DFT results

[transition-state theory on ωB97M(2)//PBE0-D3(BJ)] gas-phase reaction NbMe5 + H2O → NbMe4(OH) + CH4 (remark: not checked against measurements; the barrier from the reactants' complex may be much higher): log10 of the pseudo-first-order rate coefficient (s⁻¹) at 200 °C under 100 Pa of the co-reactant = -0.1, log10 of the pseudo-first-order rate coefficient (s⁻¹) at 300 °C under 100 Pa of the co-reactant = 0.3, log10 of the pseudo-first-order rate coefficient (s⁻¹) at 400 °C under 100 Pa of the co-reactant = 0.6
[transition-state theory on ωB97M(2)//PBE0-D3(BJ)] gas-phase reaction Ru(tBu-amd)2(CO)2 + H2 → RuH(tBu-amd)(CO)2 + HtBu-amd, tBu-amd: N,N'-di-tert-butylacetamidinato (remark: not checked against measurements; oxidative addition wasn't searched): log10 of the pseudo-first-order rate coefficient (s⁻¹) at 200 °C under 100 Pa of the co-reactant = -12.9, log10 of the pseudo-first-order rate coefficient (s⁻¹) at 300 °C under 100 Pa of the co-reactant = -9.9, log10 of the pseudo-first-order rate coefficient (s⁻¹) at 400 °C under 100 Pa of the co-reactant = -7.9